According to DFT (PBEsol), a neutral K-on-Pb antisite in KPbP (P63mc) (24-atom cell, from the pure elements) has a formation energy of 1.31 eV.